r2SCAN gives a-InGaZnO (In:Ga:Zn = 1:1:2) with one O atom replaced by Cl (at an O site originally bonded to Zn at 1.97 Å, In at 2.12 Å, In at 2.17 Å, In at 2.30 Å) (remark: a learned potential made the glass; not checked against measurements; one site in one model; includes a lasting rearrangement of the glass) a reaction energy of filling the O vacancy (negative if favourable) (from ½Cl2, charge 0 when empty and +1 when filled, Fermi level at the conduction band minimum) of -1.83 eV and a reaction energy of filling the O vacancy (negative if favourable) (from ½Cl2, charge +2 when empty and +1 when filled, Fermi level at the conduction band minimum) of -1.20 eV.
r2SCAN on r2SCAN+rVV10 geometries gives the adsorbed product of the step OH* + MeSO3H → O3SMe* + H2O on hydroxylated α-Al2O3(0001) termination with 15.3 μ-OH/nm² (coverage 0.73 per nm²) (remark: the product may have lower forms) a shift of the vacuum level by the adsorbate (relative to the adsorbate-free surface) of 0.61 eV.
r2SCAN+rVV10 gives a free-standing (-101) film of 8 cation layers cut from monoclinic (P21/c) Hf0.5Zr0.5O2 (Hf and Zr in alternate planes, with 1 HF taken up on each face per 35 Å² cell) (remark: not checked against measurements; sensitive to the arrangement of H) a magnitude of the difference between its faces' vacuum levels of 0.00 eV and a change in ionisation energy from the bare film (from the bulk band edge, mean of both faces) of 0.92 eV.
LDA gives monoclinic Hf0.5Zr0.5O2, space group P21/c, doped with lanthanum (12.5% of cation sites) and containing 3.12% compensating oxygen vacancies (stress-free, one quasi-random Hf14Zr14La4O62 cell) (remark: not checked against measurements) a mean optical permittivity of 5.06.
B3LYP-D4/C-PCM predicts that the intermediate in the aqueous oxidation of the Si-Si bond of SiH(GeH3)(SiH3)-SiH3 (a cluster model of SiGe) by HO2⁻ (3 further explicit waters, etchant at 1 mol/L, multistep oxidation; at this point: with the bond whole) has a Si-Si distance (bond to the leaving group) of 2.372 Å.
HSE06 gives 75 cat% Zr-doped t-HfO2 (P42/nmc) with dopants filling, one after another, neighboring cation layers normal to the polar-phase a axis (stress-free, Zr24Hf8O64 cell) a calculated band gap (counting any defect levels) of 5.82 eV.
r2SCAN on r2SCAN+rVV10 geometries gives intact adsorbed iPrOH on clean W(110) surface (coverage 0.88 per nm²) a work function with the adsorbate of 3.90 eV.
transition-state theory on ωB97M-V//r2SCAN+rVV10 predicts that the reaction [C4H7O2]* + Mo(CO)6 → [C4H7O2]Mo(CO)5* + CO at a full inhibitor layer of butanoic acid (bound by nPrCOOH + NH2* → C4H7O2* + NH3; 4.3 per nm²) on amorphous Si3N4 film surface with NH2 and NH site densities of 4.3 and 4.3 nm⁻², respectively (1.16 nm² cell, gas at 10 Pa) (remark: not checked against measurements; its edge-sharing tetrahedra may be unusually reactive; one patch of a glass that a learned potential made; the slab has a lower form; with estimated vibrations) has a log10 of the net rate per site in s⁻¹, ignoring competing reactions (150 °C) of -10.2, a log10 of the net rate per site in s⁻¹, ignoring competing reactions (250 °C) of -8.3 and a log10 of the net rate per site in s⁻¹, ignoring competing reactions (350 °C) of -7.0.
transition-state theory on r2SCAN+rVV10 predicts that the reaction O-[C4H12NSi]* + MoCl5 → O-MoCl4* + [C4H12NSi]Cl* at a full inhibitor layer of bis(dimethylamino)dimethylsilane (bound by SiMe2(NMe2)2 + H* → SiC4H12N* + C2H7N; 2.0 per nm²) on amorphous TiO2 with 4.1 OH per nm² (1.46 nm² cell, gas at 10 Pa) (remark: not checked against measurements; one patch of a glass that a learned potential made; the adsorbed precursor is ionized, so this holds only at about one per cell; with estimated vibrations) has a log10 of the prefactor of the reaction from the adsorbed state in s⁻¹ (400 °C) of 12.6 and a log10 of the rate constant of the reaction from the adsorbed state in s⁻¹ (400 °C) of 5.9.
LDA gives a MgO/BeO superlattice (rock salt, (001) orientation) (1 and 1 cation planes in turn, stress-free, space group P21, pseudocubic axes a ≤ b) (remark: not checked against measurements; the rock-salt cell is probably only metastable) a mean polar displacement of Mg along a of 0.000 Å, a mean polar displacement of Mg along b of 0.153 Å, a mean polar displacement of Mg along c of 0.000 Å and an ionic polarization from formal charges of 57.3 μC/cm².
r2SCAN predicts that an O atom (bonded to 3 Ga; 3.00 Å from the defect) at interstitial H (charge -1; as a hydroxyl; nearest metals Ga at 2.4 Å, Ga at 2.7 Å, In at 2.7 Å, Ga at 2.9 Å and Ga at 3.6 Å) in amorphous In-Ga oxide (In:Ga = 1:5) (remark: not checked against measurements; a learned potential made the glass; metals trap two of the electrons, and in HSE06 such forms are almost never as stable as charge +1; includes a lasting rearrangement of the glass; without the cell's charged background, about 0.2 eV higher per unit of positive charge; with the core hole its sign may differ) has an initial-state O 1s binding-energy shift (relative to its element's mean in the defect-free film) of -0.35 eV and an initial-state O 1s binding-energy shift (relative to the same atom without the defect) of -0.13 eV.
r2SCAN predicts that Sb on Si's site next to interstitial N in diamond cubic Si in Fd-3m (charge 0, Cs symmetry, local vibrational mode: the 3rd highest of 3, mostly of atoms other than the defect's N) has a share of the mode's kinetic energy (on a Si 1.79 Å from the defect's N) of 0.49, a share of the mode's kinetic energy (on a Si 1.74 Å from the defect's N) of 0.17, a share of the mode's kinetic energy (on a Si 1.71 Å from the defect's N) of 0.14 and a share of the mode's kinetic energy (on the defect's N) of 0.08.
ωB97M-V/SMD//B3LYP-D4 with 12 explicit outer waters gives [NbO(OH)(H2O)4]²⁺(aq) (octahedral, singlet) a mean total intrinsic atomic orbital charge on the outer waters of 0.82 e.
PBE0-D3(BJ)//ωB97X-D3(BJ) gives the gas-phase dissociative electron attachment e⁻ + Mo(MeCp)(NO) → Mo(MeCp) + NO⁻ (remark: not checked against measurements; a ground state's spin is unsure) a thermochemical threshold energy at 0 K of 3.38 eV.
r2SCAN+rVV10 gives a freestanding HfO2 membrane with (011) faces and 8 cation layers, derived from the monoclinic P21/c polymorph (with 3 × (O replaced by NH) on each face per 37 Å² cell) (remark: not checked against measurements) a surface stress along the cell's 5.09 Å edge (positive if tensile) of -2.51 N/m, a surface stress perpendicular to the cell's 5.09 Å edge (positive if tensile) of 2.30 N/m and a magnitude of the shear surface stress along the cell's 5.09 Å edge of 0.69 N/m.
transition-state theory on optB88-vdW//r2SCAN+rVV10 predicts that tetrakis(tert-butoxo)hafnium adsorbed on clean Pt(111) surface (1.67 nm² cell) (remark: not checked against measurements; its electronic state is in doubt) has a Arrhenius activation energy of molecular desorption (250 °C) of 2.33 eV, a log10 of the rate constant of molecular desorption in s⁻¹ (150 °C) of -5.5, a log10 of the rate constant of molecular desorption in s⁻¹ (250 °C) of -0.2, a log10 of the rate constant of molecular desorption in s⁻¹ (350 °C) of 3.4 and a log10 of the rate constant of molecular desorption in s⁻¹ (450 °C) of 6.0.
PBEsol + Boltzmann transport with a constant mean free path gives delta′-dititanium nitride (r2SCAN structure) (remark: not checked against measurements) a transverse orbital magnetoresistance Δρ/ρ (averaged over three axes, with field times mean free path at 100 T nm) of 1.9 %, a transverse orbital magnetoresistance Δρ/ρ (averaged over three axes, with field times mean free path at 1000 T nm) of 42 %, a longitudinal orbital magnetoresistance Δρ/ρ (averaged over three axes, with field times mean free path at 100 T nm) of 0.72 % and a longitudinal orbital magnetoresistance Δρ/ρ (averaged over three axes, with field times mean free path at 1000 T nm) of 13 %.
CCSD(T)//ωB97X-D3(BJ) predicts that the gas-phase dissociation Mo(O)Et → MoEt + O (remark: not checked against measurements; some of this molecule's thresholds have a large triples correction) has a bond dissociation energy at 0 K of 6.21 eV.
PBEsol predicts that Ca-Si co-doped wurtzite GaN with 12.5% Ca and 12.5% Si on the cation sites (stress-free, one quasi-random Ga36Ca6Si6N48 cell, single domain) (remark: not checked against measurements) has an elastic constant C11 of 281 GPa, an elastic constant C12 of 121 GPa, an elastic constant C13 of 99 GPa, an elastic constant C33 of 302 GPa and an elastic constant C44 of 76 GPa.
CCSD(T)//ωB97X-D3(BJ) predicts that the gas-phase ion-pair formation e⁻ + GaMe2(nPr) → GaMe(nPr)⁺ + CH3⁻ + e⁻ (remark: not checked against measurements) has a thermochemical threshold energy at 0 K of 9.00 eV.
LAK + Boltzmann transport with a constant mean free path gives A15 Mo3Ga in Pm-3n (r2SCAN structure) (remark: the same calculation in r2SCAN missed its lab check) an ordinary weak-field Hall coefficient at 295 K (negative if electron-like) of -2.24 ×10⁻¹⁰ m³/C.
r2SCAN-D4//ωB97X-D3(BJ) predicts that the gas-phase dissociative electron attachment e⁻ + WCl3Br2 → WCl2Br2 + Cl⁻ (remark: not checked against measurements) has a thermochemical threshold energy at 0 K of -0.71 eV.
ωB97M-V/SMD//B3LYP-D4 predicts that the third transition state in the aqueous cleavage of the Si-O bond of Si(OSiH3)2Cl-OSiH3 (a cluster model of SiO2) by water (helped by H3PO4) (3 further explicit waters, etchant at 1 mol/L, associative path; at this point: 2 H transfers) has a Si-O Wiberg bond order (bond to the leaving group) of 0.45, an intrinsic atomic orbital charge on the central Si of 1.76 e and an intrinsic atomic orbital charge on the leaving O of -0.92 e.
transition-state theory on optB88-vdW//r2SCAN+rVV10 (no better than guessing on published processes) gives the initial uptake of MoCl5 after the inhibitor (dimethylamino)trimethylsilane (100 Pa; a full layer wherever it stays) on TiN(111), with a full layer of NH in the places of the next N versus amorphous SiO2 with 4.1 OH per nm² (precursor at 10 Pa) (remark: r2SCAN+rVV10 missed its lab check on sticking probabilities; first steps on ideal surfaces, not a film's selectivity; one patch of a glass that a learned potential made; the slab has a lower form; this approach missed its lab check on selectivity) a log10 of the uptake rate on NH-covered TiN over that on SiO2 (250 °C) of 13.7.